Calculated properties

formula & system & method & remark & quadrupole coupling constant C_Q of ¹¹⁵In [MHz] \\
\hline
amorphous oxide of In and Zn in the atomic ratio 5:1 & In atom (bonded to 6 O; 3.92 Å from the defect) at an O vacancy holding two H (charge 0; as two H on metals; the missing O was bonded to 3 In; nearest metals In at 1.8 Å, In at 2.2 Å, In at 2.3 Å, In at 3.1 Å and In at 3.3 Å) & LAK on r²SCAN geometries & such values missed their lab check, which had only other elements; a learned potential made the glass; includes a lasting rearrangement of the glass & 82 \\